Simulation summary

| crystal | symmetry | system | theory | remark | result |
|---|---|---|---|---|---|
| Ta4WGe3 | I4/mcm | - | r2SCAN | - | formation energy -0.32 eV per atom |
| rhombohedral CoSbS3 | #148 | - | HSE06 | - | calculated Eg 1.07 eV |
| tetragonal YAgTe2(101) | #113 | - | r2SCAN+rVV10 | - | E_surf 0.61 J/m^2 |
| orthorhombic WO3 | #44 | - | r2SCAN | - | net magnetic moment μ 0.00 μ_B/atom |
| tetragonal HgBeTe2 | #84 | - | r2SCAN+rVV10 | - | mean atomic volume 32.3 A^3/atom |
| Ca3MgS4 | Cmmm | put: donor, on: cation, density: saturated, kelvin: 300, level: hse06-edges | py-sc-fermi, on r2SCAN's energies with HSE06's band edges | - | log10 of the free electron concentration in cm⁻³ at room temperature 17.3; log10 of the dissolved donor concentration in cm⁻³ 18.9; distance of the Fermi level below the conduction band edge (Ec − EF) at room temperature 0.12 eV |
| cubic MgZn3Se4 | #215 | - | DD-RSH-CAM with spin-orbit coupling | - | calculated Eg 3.26 eV |
| Sc3Ti3N5 | P21/m | - | r2SCAN | - | formation energy -1.91 eV per atom |
| trigonal HgCdZn(SH)S2Cl | #156 | - | HSE06+D3 | - | mean atomic volume 20.5 A^3/atom |
| orthorhombic GaTaO4 | #65 | - | r2SCAN | - | mean atomic volume 10.9 A^3/atom |
| hexagonal ThNiGe | #194 | - | r2SCAN | - | shear modulus μ 43 GPa; Young's modulus E 116 GPa |
| orthorhombic K2TiO3 | #63 | - | HSE06 | - | calculated Eg (direct) 5.18 eV |
| orthorhombic AcTaO4 | #36 | - | PBEsol | - | formation energy -3.30 eV per atom |
| cubic Mg21Ti6O26 | #225 | - | a fit to the RPA's screening (on r2SCAN's bands) | - | range-separation parameter 1.43 Å⁻¹ |
| monoclinic Pt4Ag4Ga(001) | #12 | sites: 1 | RPA, on RPBE's structures | relaxed again to a volume 8% larger than its try's | O adsorption energy (RPA) 1.43 eV; RPA adsorption energy of OH 0.42 eV; atomic oxygen adsorption energy minus OH adsorption energy within the random-phase approximation (RPA) 1.01 eV |
| rhombohedral Tl3Sb3O11 | #148 | - | r2SCAN | - | B0 123 GPa |
| monoclinic Hg3(BF4)2F4 | #15 | - | HSE06+D3 | - | formation energy -2.21 eV per atom |
| B3 BeS | - | P-for-S substitution (PS) | the study of a defect in DD-RSH-CAM (with r2SCAN's lattice and size correction) | - | EC − ED (DD-RSH-CAM) 3.97 eV; DD-RSH-CAM acceptor ionisation energy of the defect, measured from the valence band edge 1.70 eV; DD-RSH-CAM energy separation between the deepest defect level and the nearer of the VBM and CBM 1.70 eV |
| BeGa2SnP4 | I-4 | - | r2SCAN+rVV10 | - | net magnetic moment μ 0.00 μ_B/atom |
| Ba3Ti2O7 | I4/mmm | - | HSE06 | - | calculated Eg 3.39 eV |
| rhombohedral Tm6Ni13Zn3 | #166 | - | r2SCAN | - | mean atomic volume 15.0 A^3/atom |
| cubic CuAl5O8 | #216 | - | r2SCAN | - | net magnetic moment μ 0.00 μ_B/atom |
| orthorhombic CaVO3(100) | - | - | r2SCAN | - | WF 3.84 eV |
| trigonal Ni10Pt6SiTe31 | #156 | - | r2SCAN | - | formation energy -0.28 eV per atom |